LAK on r2SCAN geometries run on a-GaZnO (Ga:Zn = 5:1), Ga atom (neighbours O at 1.82, 1.85 and 1.86 Å; H at 1.67 Å; nearest metal Ga at 3.07 Å; 1.67 Å from the defect) at an O vacancy holding one H (charge 0; as H on metal; the missing O was bonded to 3 Ga; nearest metals Ga at 1.8 Å, Ga at 1.9 Å, Ga at 2.8 Å, Ga at 2.9 Å and Zn at 3.4 Å) (remark: not checked against measurements; a learned potential made the glass; the structure isn't a minimum in HSE06; the isotropic part lacks core polarization; this form is never the stable one in HSE06) finished: Ga-69 isotropic HFCC = 352 MHz, smallest-magnitude principal value of the ⁶⁹Ga hyperfine tensor = 328 MHz, intermediate-magnitude ⁶⁹Ga A-tensor principal component = 329 MHz, largest-magnitude principal component of the gallium-69 hyperfine interaction = 398 MHz
r2SCAN+rVV10 run on substrate-free HfO2 film with a thickness of 5 cation layers, cut parallel to the (111) plane of the polar Pca21 crystal, polar axis along c, 3 H2O adsorbed on each surface per 45 Å² cell (remark: not checked against measurements) finished: mean cation–O bond length for 3-coordinate O on the positively polarized surface = 2.11 Å, average Bader charge of O_3c on the P+ surface = -1.32 e, mean cation–O bond length for 4-coordinate O on the positively polarized surface = 2.19 Å, average Bader charge of O_4c on the P+ surface = -1.34 e, average length of the bond from OH to its 1 coordinating metal ion at the positive polar termination = 2.08 Å, average Bader charge q_B of OH attached to 1 cation on the positively polarised face = -0.69 e
DFT-PBEsol run on asymmetric Σ3 (441)//(225) tilt boundary about [1-10] in BCC W (remark: the same calculation in r2SCAN missed its lab check) finished: grain boundary energy = 2.247 J m-2
DFT-PBEsol run on Si(110) with adsorbed H covering the rest of the surface, band of the scissor of SiH2 bonded to Cl and Ge (one mode per cell) at the reacting site after the step SiH2Cl2(g) → SiH2Cl* + Cl* (at two bonded surface atoms (bare Ge and bare Ge)), cell area 1.3 nm² (remark: the product may have lower forms) finished: ω_harm = 865 cm⁻¹